DFT results

According to r2SCAN, trigonal Ni$_2$Cu$_5$Sn$_4$Sb$_4$ (space group P$\bar{3}$m1) has an E$_f$ of -0.03 eV/atom.
At the DD-r2SCANH with spin-orbit coupling level, rhombohedral ordered Ga$_{0.5}$Al$_{0.5}$Te (space group R3m) shows an offset of the lowest direct gap above the band gap computed with DD-r²SCANH of 0.68 eV.
According to G0W0@r2SCAN (with r2SCAN's spin-orbit coupling added), rhombohedral Li$_3$CdAsSe (space group R$\bar{3}$m) has a calculated direct bandgap E$_g$,dir (G0W0 with SOC) of 1.95 eV and a calculated offset of the smallest direct gap above the band gap in G0W0 with SOC of 0.00 eV.
According to HSE06+D3, Mo2SbAs3Te4 (space group P3m1) has a magnetic moment per atom of 0.00 Bohr magnetons per atom.